Zn-substituted Pbca ZrO2 (antipolar orthorhombic), Zn/(all cations) = 3.12%, compensating O vacancy site fraction = 1.56%, epitaxially strained to the (111) plane of the polar phase at 0% biaxial strain, in its own lowest-energy orientation, single Zr31ZnO63 SQS by HSE06 on r2SCAN+rVV10 geometries (remark: not checked against measurements) -> highest occupied level relative to that of the polar Pca2_1 film, aligned at the anions -0.11 eV, ΔE_CBM vs polar Pca21 film (anion alignment) -0.05 eV
Al4Sb3As (#215), Ni substituting for Al (Ni_{Al}), alloy with ordered site occupancies by HSE06 (remark: a charge may not be stable; this method missed its lab check) -> lower end of the stable charge-state range -2 e
hydroxylated β-Ga2O3 substrate, (010) face, OH site density 5.8 nm^-2 (terminal) and 5.8 nm^-2 (bridging), reaction O-H* + SnCl4 → O-SnCl3* + HCl (first ligand exchange), 1.37 nm² supercell by HSE06-D3(BJ)//r2SCAN+rVV10 (remark: r2SCAN+rVV10 missed its lab check on barriers) -> forward reaction barrier from the adsorbed state 1.36 eV, relative energy of the transition state (zero = separated reactants) -0.53 eV, reverse barrier from the adsorbed products 0.10 eV
a-Al-Sn-Zn-O (Al:Sn:Zn = 1:2:4) containing an H_i defect, averaged over 5 sites, each with 2 Zn neighbours by HSE06 (remark: a learned potential made the glass; probably too shallow; leaves out levels buried in the valence band) -> E_KS − E_CBM for the occupied H level, q = -1 -2.15 eV
polar orthorhombic (Pca21) Hf0.5Zr0.5O2 with Y on 9.38% of the cation sites and V on 9.38% of the cation sites, stress-free, one quasi-random Hf13Zr13Y3V3O64 cell by r2SCAN+rVV10 (remark: not checked against measurements; the polar phase is strongly distorted) -> a-axis lattice constant 5.324 Å, lattice constant b 5.040 Å, c-axis lattice parameter 5.087 Å
C on O's site with added H near the interface of amorphous Al2O3 on amorphous InGa3Zn2O8, 1.0 Å into the amorphous InGa3Zn2O8 from interface 1 by r2SCAN (remark: one site in one model; one charge is only metastable; the glass itself may hold the carrier; the passivant doesn't stay bonded at the defect; includes a wider rearrangement of the stack; an unsure charge correction; its depth differs with its charge; the same calculation in HSE06 missed its lab check) -> (+7/-1) charge transition level above the a-InGa3Zn2O8 VBM 1.90 eV
Ge_2O≡Ge dangling bond near the Ge(001)/SiO2 interface, 0.6 Å into the Ge from interface 1, total charge 0, reaction: Ge• + NH3 → Ge-NH2 + H by HSE06 (remark: one path at one site in one model; the bonds that change differ from those named; the released atom ends up bonded, not free; not checked against measurements) -> reverse barrier 0.35 eV
the reaction Mo((CH3)3CN)2(N(CH3)2)2* → Mo(CH3C(CH2)(CH3)N)((CH3)3CN)(N(CH3)2)2* + H* on Mo(321) precovered with 16.2 B per nm², 1.67 nm² cell by harmonic transition-state theory on r2SCAN+rVV10//rev-vdW-DF2 (remark: the same calculation in rev-vdW-DF2 missed its lab check on clean surfaces' barriers; an adsorbed state may be short-lived; the barrier may be far too high, as the path may not begin at the reactant's lowest pose; may be too fast, as any rise to the separated fragments isn't counted) -> log10(k_1/s⁻¹), forward step, T = 200 °C -0.1, log10(k_1/s⁻¹), forward step, T = 300 °C 2.2, log10(k_1/s⁻¹), forward step, T = 400 °C 3.9
In2O3 in the amorphous state, O atom (of a hydroxyl; neighbours In at 2.20 Å (which has 6 O), In at 2.26 Å (3 O), In at 2.44 Å (6 O); H at 0.973 Å; 0.97 Å from the defect) at interstitial H (charge -1; as a hydroxyl; nearest metals In at 2.6 Å, In at 2.7 Å, In at 2.8 Å, In at 3.5 Å and In at 3.6 Å) by LAK on r2SCAN geometries (remark: such values missed their lab check; a learned potential made the glass; the structure isn't a minimum in HSE06; it may ionize in a larger cell; metals trap two of the electrons, and in HSE06 such forms are almost never as stable as charge +1; includes a lasting rearrangement of the glass) -> ¹⁷O C_Q -6.26 MHz, quadrupolar asymmetry parameter η_Q 0.34
As dangling bond bonded to three Ga in the HfO2/GaAs(110) interfacial region, 1.3 Å into the GaAs from interface 1, the upper (110) face of GaAs against HfO2, total charge 0, reaction: As• + HF → As-F + H by r2SCAN (remark: one path at one site in one model; the released atom ends up bonded, not free; an end point may not be fully relaxed; may include a change elsewhere in the stack; more than one step, with one saddle converged; the path dips below its start; the path dips below its end; only H's modes are counted, with one too many at the saddle; not checked against measurements) -> ZPE correction to E_a,fwd with ordinary hydrogen (protium) -0.100 eV, zero-point vibrational energy (ZPVE) correction to the forward barrier height, deuterium case -0.071 eV, zero-point energy correction to the reverse barrier for hydrogen -0.061 eV, ZPE(transition state) − ZPE(final state) for deuterium -0.043 eV, zero-point energy correction to the reaction energy, with hydrogen -0.039 eV, ΔZPE of reaction for D -0.028 eV
H2* dissociation to 2 H* on Ru(10-15) + 1.8 dmbd/nm², 1.69 nm² cell, dmbd: 2,3-dimethylbutadiene by rev-vdW-DF2 (remark: this method missed its lab check on clean surfaces' barriers; an adsorbed state may be short-lived; it may split as it lands; no saddle was found on the path) -> maximum energy along the proposed reaction path, relative to the adsorbed reactant 0.00 eV
amorphous oxide with a metal composition of In:Ga:Zn = 5:1:3, In atom (bonded to 6 O at 2.14 to 2.46 Å), pristine structure from quench run 5 by r2SCAN with semicore states (remark: such values missed their lab check, which had only other elements; a learned potential made the glass) -> ¹¹⁵In quadrupole coupling C_Q (eQV_zz/h) 168 MHz
gas-phase reaction NbH2Cl3 + H2 → NbH3Cl2 + HCl by ωB97X-D3(BJ) -> r(Nb–H) for the bond formed in the first product 1.70 Å, Nb-H Mayer BO (bond formed, product 1) 0.94, net atomic charge of Nb in the first product by Hirshfeld partitioning 0.62 e, length of the new hydrogen–chlorine bond in the second reaction product 1.28 Å, Mayer bond order of the new H-Cl bond in the second product 0.99
free-standing HfO2 slab (parent phase: antipolar orthorhombic Pbca, orientation: (211), cation layers: 5), Miller indices referred to a 10.0 × 5.2 × 5.0 Å cell, under +3% biaxial strain, clean surfaces by PBEsol on r2SCAN+rVV10 geometries (remark: not checked against measurements; it may have no barrier to the lower form; only metastable) -> surface formation energy (mean of both faces, relative to the equally strained crystal) 1.38 J/m2, energy relative to the unstrained bulk monoclinic (P21/c) phase 520.0 meV per cation, abs. face-to-face vacuum-level offset 0.63 eV
amorphous Ga-Zn-O with Ga:Zn = 1:5, Zn atom (bonded to 4 O; 3.75 Å from the defect) at interstitial H (charge -1; as a hydroxyl; nearest metals Zn at 2.3 Å, Zn at 2.3 Å, Zn at 2.4 Å, Zn at 2.4 Å and Zn at 2.5 Å) by LAK on r2SCAN geometries (remark: such values missed their lab check; a learned potential made the glass; it may ionize in a larger cell; metals trap two of the electrons, and in HSE06 such forms are almost never as stable as charge +1; includes a lasting rearrangement of the glass; the sign means little, as η is near 1) -> QCC C_Q for Zn-67 9.1 MHz
a (111) superlattice of perovskite SrTiO3 and BaTiO3, 1 and 3 cation planes in turn, stress-free, space group R3m, pseudocubic axes a ≤ b ≤ c by PBEsol (remark: the same calculation in r2SCAN+rVV10 missed its lab check; the cell is polar, so this may be a frozen ferroelectric's response; omits the quantum motion that keeps real SrTiO3 non-polar) -> ratio of the soft-mode dielectric strength to the ionic permittivity along a 0.29, soft-mode share of the b-axis lattice permittivity 0.29